First-principles data

crystal	symmetry	system	theory	remark	surface energy γ [J m⁻²]
Ag2 Ba2 Se5 Th1(100) slab	C2/m, #12	12.7-Å-thick slab	vdW-DF2	doubtful: it includes the strain energy of another functional's geometry	0.55
ordered Mg0.5Zn0.5S(100) slab	Pnma, #62	9.4-Å-thick slab	LDA	doubtful: it includes the strain energy of another functional's geometry	0.47